Compound; Space group; Theory; Result
CuAu-I-type PdMn; -; DFT (r2SCAN); bulk modulus B0 143 GPa
Bi4Ba3O12; Im-3m, no. 229; hybrid DFT (HSE06); calculated band gap 0.00 eV